DFT results

At the r2SCAN+U shifted to the HSE06 gap level, WMnZn2O6 [No. 14] shows a calculated blueshift of the absorption onset from the bandgap of 0.07 eV, an absorption threshold for vertical transitions at α = 10 μm⁻¹ of 3.24 eV, an optical absorption coefficient for vertical transitions at a wavelength of 589 nm of 0.00 per μm and a limiting efficiency of a 0.5-micrometre-thick solar cell based on the direct absorption spectrum of 8.6 %.
At the r2SCAN level, Ga3Y3Si [No. 44] shows an occupation n_3p per Si atom of 2.9 and a DOS-weighted average of E − E_F over occupied Si 3p states of -3.29 eV.
At the r2SCAN level, Bi24B2O39 [No. 1] shows a calculated E_g^dir of 2.80 eV and a calculated E_g^SOC of 2.41 eV.
At the r2SCAN level, Mg3Gd [No. 225] shows an elastic constant C11 of 61.9 GPa, an elastic constant C12 of 31.1 GPa and an elastic constant C44 of 44.3 GPa.
At the r2SCAN level, IrNb2Ti [No. 131] shows an occupation n_3d per Ti atom of 2.8, a DOS-weighted average of E − E_F over occupied Ti 3d states of -1.62 eV, an occupation n_4d per Nb atom of 4.3, a DOS-weighted average of E − E_F over occupied Nb 4d states of -2.29 eV, an occupation n_5d per Ir atom of 7.8 and a DOS-weighted average of E − E_F over occupied Ir 5d states of -3.38 eV.
According to r2SCAN, Ni2UB2C [No. 139] has a mean atoms-in-molecules (AIM) basin volume for U of 17.6 Å3, a mean atoms-in-molecules (AIM) basin volume for Ni of 11.3 Å3, a mean atoms-in-molecules (AIM) basin volume for B of 6.4 Å3 and a mean atoms-in-molecules (AIM) basin volume for C of 11.7 Å3.
At the r2SCAN level, BaIr4B4 [P42/n] shows a bulk modulus of 219 GPa.
According to r2SCAN+rVV10, PuCl2F2 [No. 65] has an occupation n_6d per Pu atom of 1.3, an occupied Pu 6d band centre relative to the VBM of -3.50 eV, an occupation n_5f per Pu atom of 4.9, an occupied Pu 5f band centre relative to the VBM of -0.94 eV, an occupation n_3p per Cl atom of 5.2 and an occupied Cl 3p band centre relative to the VBM of -2.09 eV.
At the r2SCAN level, Pt2RuSc3Ge3 [No. 38] shows a volume-normalised absorption cross-section of a small spherical particle in water over 400–700 nm of 14 μm²/μm³ and a volume-normalised absorption cross-section of a small spherical particle in water over 700–1350 nm of 5.8 μm²/μm³.
At the r2SCAN+U+rVV10 level, Li4VI6F [Cm] shows an electric field gradient V_zz at V of 6.61 ×10²¹ V/m², an asymmetry parameter of the electric field gradient at V of 0.67, a V NQCC (absolute value) of 8.31 MHz, a highest NQR transition frequency for V of 1.70 MHz, an electric field gradient V_zz at F of -1.34 ×10²¹ V/m² and an asymmetry parameter of the electric field gradient at F of 0.99.
According to r2SCAN, Ca2TmBiO6 [R3] (remark: 4f levels left out) has an energy above the convex hull of 0.0 meV/atom, a ρ of 6.59 g/cm³ and a SOC-corrected formation energy of -2.660 eV/atom.
According to r2SCAN, Ca2GaAl [Cmcm] has an elastic constant C44 of 40.7 GPa, an elastic constant C55 of 19.5 GPa and an elastic constant C66 of 30.3 GPa.